Computed values

Cd6Se5Te [P31m], (10-10)-oriented surface, film thickness 13.1 Å by r2SCAN -> surface energy 0.32 J/m²
Bi3Ga3Zr10 [P-62m], neutral Bi_Zr (next to 3 Bi, 2 Ga and 10 Zr), 32 atoms per supercell, pure elements as reference by r2SCAN -> defect formation energy 2.20 eV
ordered Ga0.6Al0.4P0.2As0.8 [P1], neutral Al_As (site 4 of 4), 30 atoms per supercell, pure elements as reference by PBEsol (remark: doubtful) -> defect formation energy 2.57 eV
Lu2SiO5 [P2_1/c], Ni_Si, substitution level 1/4 by PBEsol -> substitution energy 8.24 eV
ordered MoAs0.75P0.25 [Pm], Ni_As (site 1 of 3), substitution level 1/12 by PBEsol -> substitution energy 1.44 eV
Bi2SO6 [C2/c], (001)-oriented surface, film thickness 11.7 Å by HSE06 -> theoretical smallest direct gap 4.553 eV
PtSn2ZrSe8 [C2] by r2SCAN (remark: doubtful: it includes the strain energy of another functional's geometry) -> energy of formation -0.68 eV per atom
ZrIrGa5 [P4/mmm] by r2SCAN -> density of states within about 0.4 eV of the Fermi level 0.341 states/eV per atom
AuGaSe2 [P42/m], P substituting for Se, 1 in 16 by AM05 -> net spin moment of the cell 1 μB, largest spin moment on one atom 0.591 μB
Nb2CN [P3m1], W_Nb (site 3 of 4), 25% W substitution by r2SCAN+SOC -> density of states within about 0.4 eV of the Fermi level 0.379 states/eV per atom
TiVLiSe4 [Cm], (010)-oriented surface, film thickness 8.7 Å by MS-PBEl (remark: doubtful) -> theoretical band gap 0.16 eV
PdIr2Y4 [R-3m] by PBEsol -> volume 22.2 Å³ per atom
ErSeI [Pmmn] by HISS (remark: not the ground state) -> net moment 1.00 μB per atom
La8SnSb3Te4 [R-3m], neutral Sb-on-Te antisite (site 1 of 2), 32-atom cell, from the pure elements by LDA (remark: doubtful: it includes the strain energy of another functional's geometry) -> defect formation energy 0.70 eV
Sn3GeO8 [Cm], neutral O interstitial, 36-atom cell by HSE06 -> largest shift of a host atom 0.724 Å
CuAg4 [P4/mmm], (101)-oriented surface, film thickness 8.4 Å by PBEsol -> theoretical band gap 0.00 eV